First-principles data

K2AsOF5 (I4mm) by OFR2 (remark: doubtful) => harmonic average of the effective mass of holes over crystal directions 3.286 m_e